1. cubic MoMnFeGa in F-43m: DFT-r2SCAN lowest optical phonon at the zone centre (negative if imaginary) 174.8 cm⁻¹
2. cubic Y3PbC in Pm-3m: N12 density of states within about 0.4 eV of the Fermi level 0.440 states/eV per atom, shear modulus (Hill average) 64.27 GPa, Young's modulus (Hill average) 152.9 GPa, elastic constant C11 181.8 GPa, elastic constant C12 32.25 GPa, elastic constant C44 58.07 GPa
3. (110)-oriented monoclinic MgSn2 surface in C2/m, film thickness 12.3 Å: DFT-r2SCAN (remark: doubtful: it includes the strain energy of another functional's geometry) surface energy 0.44 J/m2
4. orthorhombic IrNi in Pmmn: DFT-r2SCAN lattice constant a 2.662 Å, lattice constant b 4.289 Å, lattice constant c 4.412 Å, density 16.55 g/cm³, mean distance to the nearest neighbour 2.552 Å, mean distance from Ni to its 12 nearest neighbours 2.609 Å
5. (100)-oriented tetragonal Th2NSbO surface in I-4m2, film thickness 6.0 Å: DFT (LDA) (remark: doubtful: it includes the strain energy of another functional's geometry) surface energy 1.53 J/m2
6. tetragonal KMoPO5Cl in P4/nmm, Se_P defect, site fraction 1/4: mBEEF calculated widest gap near the Fermi level 1.227 eV, calculated gap between filled and empty levels 1.181 eV
7. tetragonal Y2Pd3RhGe4 in P-4m2: TM density of states within about 0.4 eV of the Fermi level 0.498 states/eV per atom
8. trigonal Cd5ZnSe2Te4 in P3m1, neutral Cd_Zn defect, 48-atom cell, chemical potentials of the pure elements: DFT-HSE06 formation energy -0.01 eV
9. cubic Mg2Si, Sb_Si defect, site fraction 1/16: DFT-HSE06 (remark: doubtful) substitution energy -0.36 eV
10. rhombohedral Hf2Ti3Rh in R-3m, Co_Rh defect, site fraction 1/4: DFT (LDA) (remark: doubtful: it includes the strain energy of another functional's geometry) substitution energy 0.86 eV
11. cubic BaPdP in P213, S_P defect, site fraction 1/16: vdW-DF-C09 density of states within about 0.4 eV of the Fermi level 0.429 states/eV per atom
12. Ga4Se3S in C2/m, neutral Se-on-S antisite, 32-atom cell: r2SCAN+D3(BJ) mean outward shift of the defect site's first shell of neighbours 0.037 Å, largest shift of a host atom 0.052 Å
13. Fe2Co2PtNi in P-3m1, (10-10) surface, 10.5 Å film: DFT-PBEsol mean distance to the nearest neighbour 2.349 Å, distance between the film's outermost nuclei 9.131 Å, shortest distance between two atoms 2.232 Å
14. tetragonal Ca2Pd3 in P4/mbm: MS-PBEl (remark: doubtful) density of states within about 0.2 eV of the Fermi level 0.330 states/eV per atom
15. tetragonal Cs2NiCl5 in I4mm: SevenNet-l3i5+D3(BJ) (machine-learned potential) formation energy -1.29 eV/atom
16. Ag2CuSnS4 in I-4, neutral Sn interstitial, 32-atom cell: DFT-r2SCAN density of states within about 0.4 eV of the Fermi level 0.334 states/eV per atom